Computed values

r²SCAN gives Ag2ZnSiTe4 [I-42m] (temperature: 300) a lattice thermal conductivity along the most conductive direction at room temperature (BTE, r2SCAN) of 1.58 W/m-K, a κL (avg., isotopically pure, 300 K, r2SCAN-BTE) of 1.44 W/m-K, a r2SCAN BTE 4ph share of heat-carrying phonon scattering at room temperature of 21.6 %, a MFP below which phonons contribute 50% of κ_lat at room temperature (r²SCAN, BTE) of 33.9 nm, an a-axis lattice thermal conductivity at room temperature (r2SCAN, phonon BTE) of 1.58 W/m-K and a κ_lat,b (300 K, BTE, r2SCAN) of 1.58 W/m-K.